Calculated properties

- ordered Sn₀.₅Si₀.₅O₂ (No. 65), +2% biaxial strain in the (010) plane: DFT (r2SCAN) E(ε) − E(0) 17.44 meV atom⁻¹, avg. in-plane stress (+ = tension) 14.00 GPa
- Ru₂Ge₃ (No. 116), +1.5% biaxial strain in the (001) plane: DFT (r2SCAN) E(ε) − E(0) 7.105 meV atom⁻¹, avg. in-plane stress (+ = tension) 4.875 GPa
- Ca2SF2 (P-3m1), +1.5% shear strain between [0001] and [1-100]: DFT (LDA) E(ε) − E(0) 0.619 meV atom⁻¹, shear stress component 0.827 GPa
- TiNiCuAl (No. 216), +1% biaxial strain in the (001) plane: EAM (force field) E(ε) − E(0) -0.051 meV atom⁻¹, avg. in-plane stress (+ = tension) -0.004 GPa
- Al6Si5 (R-3c), -2.4% biaxial strain in the (0001) plane, other dimensions held: WC E(ε) − E(0) 13.24 meV atom⁻¹, avg. in-plane stress (+ = tension) -4.822 GPa
- ordered Ga₀.₂₅Al₀.₇₅N (No. 215), +1.5% biaxial strain in the (001) plane: DFT-PBEsol E(ε) − E(0) 3.684 meV atom⁻¹, avg. in-plane stress (+ = tension) 3.764 GPa
- GaAlPAs (No. 160), -1% uniaxial strain along [0001]: DFT (LDA) E(ε) − E(0) 1.004 meV atom⁻¹, stress along the uniaxial loading direction (positive for tension) -1.470 GPa
- CaAlGa₃O₇ (No. 1), -1% uniaxial strain along [010]: DFT (r2SCAN) E(ε) − E(0) 0.261 meV atom⁻¹, stress along the uniaxial loading direction (positive for tension) -0.673 GPa